Task: estimate the r2SCAN+rVV10 result for Sr3BiN in Pm-3m.
Answer: lowest Γ-point optical vibrational wavenumber 74 cm^-1, maximum zone-center phonon frequency with LO-TO splitting 345 cm^-1 and mean polar phonon frequency 99 cm^-1